Calculated properties

crystal & space group & case & theory & result \\
\hline
alpha-quartz silica & P3₂21 & Be atom occupying a Si lattice site (Be(Si)), charge -1, spin 1/2, about C1 symmetry, nucleus: O with 1 Si at 1.62 Å and 1 Be at 1.64 Å, 2.27 Å from the atom with the most spin & HSE06 hybrid DFT & isotropic hyperfine parameter a for ¹⁷O -61.2 MHz; ¹⁷O dipolar hyperfine coupling T (A∥ = a_iso + 2T) -74.8 MHz; ¹⁷O quadrupole coupling constant -7.34 MHz; asymmetry of the EFG tensor 0.83; integrated spin magnetization in the atom's Voronoi volume 0.468 electrons; PAW-sphere s spin population of the atom 0.011 electrons \\
monoclinic HfO2 & P21/c & interstitial Ti, charge +1, spin 1/2, about Ci symmetry, nucleus: O with 4 Hf at 2.14 to 2.24 Å, 4.81 Å from the atom with the most spin, mean of 2 alike & DD-PBE0 on HSE06 geometries & isotropic hyperfine parameter a for ¹⁷O -1.16 MHz; ¹⁷O dipolar hyperfine coupling T (A∥ = a_iso + 2T) -0.27 MHz; ¹⁷O quadrupole coupling constant -0.77 MHz; integrated spin magnetization in the atom's Voronoi volume 0.001 electrons \\